Calculated properties

Task: estimate the PBE0-D3(BJ)/SMD//B3LYP-D4 result for the aqueous hydrolysis of the Si-O bond of Si(NH2)(OH)2-OSiH3 (SiON cluster model) assisted by NH3 (with 3 extra explicit water molecules and 1 M etchant, via an associative route) (remark: this method missed its lab check).
Answer: Gibbs energy change ΔG for forming the prereaction complex from the separated reactants at 25 °C 11.7 kJ/mol, ΔG at 25 °C from the separated reactants to the first transition state (Si–O bond formation with hydrogen transfer) 44.3 kJ/mol, relative Gibbs energy of the intermediate adduct (25 °C, separated reactants taken as zero) 10.9 kJ/mol, ΔG of TS2 vs. separated reactants (Si–O cleavage, 25 °C) 53.2 kJ/mol and ΔG of the product complex vs. separated reactants (25 °C) 13.8 kJ/mol

Q: What does LC-ωPBE-D3(BJ)/SMD//B3LYP-D4 give for the breaking of the Si-O bond in a cluster model of SiO2, Si(OH)2F-OSi(OH)3, on reaction with HF in the aqueous phase (1 M etchant, no further explicit water, associative path) (remark: this method missed its lab check)?
A: The Gibbs energy change ΔG for forming the prereaction complex from the separated reactants at 25 °C is 4.4 kJ/mol, the ΔG at 25 °C from the separated reactants to the first transition state (Si–F bond formation with hydrogen transfer) is 93.3 kJ/mol, the relative Gibbs energy of the intermediate adduct (25 °C, separated reactants taken as zero) is 3.8 kJ/mol, the Gibbs free energy of TS2 (Si–O bond cleavage with H transfer) relative to the separated reactants at 25 °C is 94.8 kJ/mol and the ΔG of the product complex vs. separated reactants (25 °C) is -3.5 kJ/mol.

Q: What does r2SCAN-D4/SMD//B3LYP-D4 give for the Si–N bond-breaking reaction of Si(NHSiH3)2(NH2)-NHSiH3 (a cluster representing silicon nitride) with F⁻ and NH4⁺ in water (microsolvated by 3 additional H2O, c(preassociated etchant) = 1 mol/L, associative path) (remark: this method missed its lab check)?
A: The Gibbs energy change ΔG for forming the prereaction complex from the separated reactants at 25 °C is 21.7 kJ/mol, the free energy of the Si–F bond-forming transition state TS1 relative to the isolated reactants at 25 °C is 47.8 kJ/mol, the Gibbs energy change from the separated reactants to the first intermediate (adduct) at 25 °C is -13.7 kJ/mol, the Gibbs energy ΔG of the 2nd intermediate (addition complex) relative to the infinitely separated reactants at 25 °C is 26.9 kJ/mol, the ΔG(separated reactants → H-transfer TS3) at 25 °C is 31.6 kJ/mol and the Gibbs free energy change for forming the third intermediate (adduct) from the isolated reactants at 25 °C is 16.9 kJ/mol.